Calculations on Zn3HgSe4 (space group Pm, #6) with Stillinger-Weber (force field) yield a volume of 24 Å³/atom.
With LDA, we obtain for MgZn3Se4 (space group P3m1) a theoretical smallest direct gap of 1.418 eV.
Calculations on α-trigermanium tetranitride ((0001)-plane biaxial strain: +2%) with PBEsol yield a theoretical band gap of 1.7 eV.
With PBEsol, we obtain for scheelite-type thorium orthogermanate ((001)-plane biaxial strain: -1.5%) (remark: doubtful) a hole mass (harmonic mean over directions) of 1.519 m_e.
With PET-OMAD-S (machine-learned potential), we obtain for NbZrTi2Si4 (space group Pmmm) (+2.4% uniaxial strain along [001], other dimensions held) an energy relative to the unstrained cell of 6.905 meV/atom and a uniaxial stress, positive in tension of 5.694 GPa.
With PET-MAD-S 1.6 (machine-learned potential), we obtain for TaNb3N4 (space group Pmm2, #25) (remark: doubtful: it relaxed to a cell whose proportions differ from the given one's by over 8%) a shear modulus (Hill average) of 116.1 GPa and a Young's modulus (Hill average) of 305.6 GPa.
With PET-OMat-S (machine-learned potential), we obtain for Cs4ZrGeCl12 (space group R-3m) (remark: without LO-TO splitting) a top optical phonon of 317 cm-1.
Calculations on GeZr2O6 (space group C222, #21) with r2SCAN yield a mean electron mass of 0.66 m_e.
Calculations on W3CrO12 (space group Pmm2, #25) with PET-MAD-S 1.6 (machine-learned potential) yield a lowest optical phonon at the zone centre (negative if imaginary) of -218.7 cm⁻¹.
Calculations on TiV (space group R-3m, #166) with MEAM (force field) yield a lowest optical phonon at the zone centre (negative if imaginary) of 155.9 cm⁻¹.
Calculations on AlCNi3 (space group Pm-3m, #221) ((001)-plane biaxial strain: -0.75%) with MACE-MPA-0 (machine-learned potential) yield a volume of 11 Å³/atom.
With PET-MAD-S 1.6 (machine-learned potential), we obtain for GaAl3B2N6 (space group P3m1, #156) a volume of 9 Å³/atom.
Calculations on InGaSe2 (space group P4/mmm, #123) with PBE yield a volume of 24 Å³/atom.
With PBEsol, we obtain for VPtSi (space group F-43m, #216) a density of 9.531 g/cm³, a mean distance to the nearest neighbour of 2.494 Å, a lattice constant a of 5.759 Å and a mean distance from the Pt site to its 8 nearest neighbours of 2.494 Å.
With PBEsol, we obtain for Pt3NiGe2Si2 (space group Pm, #6) ((001)-plane biaxial strain: -4.5%) a longest distance from Pt to its first shell of neighbours of 2.983 Å and a strain normal to the (001) plane of 5.415 %.
Calculations on InSbPAs (space group Pmm2, #25) ((010) in-plane biaxial strain of +1.5%, no out-of-plane cell relaxation) with PBE (remark: doubtful: the k-mesh, or the interpolation on it, may be too coarse) yield a density of states within about 0.2 eV of the Fermi level of 0.260 states/eV per atom and a mean Fermi velocity of 5.593 10⁵ m/s.